First-principles data

Task: estimate the GGA-PBEsol result for Co2SrAs2 (I4/mmm) (under +6.75% shear between [001] and [110]).
Answer: density of states N(E) averaged over approximately EF ± 0.2 eV 0.712 states/eV per atom, electron spin polarization in an energy window around EF 27.47 %, highest spin magnetic moment among all atomic sites 0.428 Bohr magnetons, energy relative to the unstrained structure 11.56 meV/atom and shearing stress (τ) 3.139 GPa

Task: estimate the GGA-PBEsol result for a 2D sheet of Nb2PbS6 (remark: doubtful).
Answer: density of states N(E) averaged over approximately EF ± 0.2 eV 0.284 states/eV per atom

Task: estimate the PBE+D3(BJ) result for In3NPAs (P3m1) (uniaxial strain ε = +1.5% along [0001]).
Answer: density of states N(E) averaged over approximately EF ± 0.2 eV 0.127 states/eV per atom, energy relative to the unstrained structure 1.808 meV/atom and uniaxial normal stress (compression negative) 1.633 GPa

Task: estimate the PW91 result for AlIn2N2As (P3m1).
Answer: density of states N(E) averaged over approximately EF ± 0.2 eV 0.251 states/eV per atom

Q: What does GGA-PBEsol give for Mo3Ir (Pm-3n) (+1.5% biaxial strain in the (110) plane, other dimensions held)?
A: The density of states N(E) averaged over approximately EF ± 0.2 eV is 1.233 states/eV per atom, the energy relative to the unstrained structure is 13.87 meV/atom and the average in-plane stress (tensile positive) is 9.632 GPa.

Q: What does rSCAN give for rock salt bismuth monoselenide?
A: The density of states N(E) averaged over approximately EF ± 0.2 eV is 0.748 states/eV per atom and the Fermi velocity averaged over the Fermi surface is 9.938 10⁵ m/s.

Task: estimate the LDA result for ZrTe2 (zirconium(IV) telluride) (P-3m1).
Answer: density of states N(E) averaged over approximately EF ± 0.2 eV 0.344 states/eV per atom and Fermi velocity averaged over the Fermi surface 5.430 10⁵ m/s

Q: What does LDA give for alpha-zirconium monosilicide (Pnma)?
A: The density of states N(E) averaged over approximately EF ± 0.2 eV is 0.261 states/eV per atom.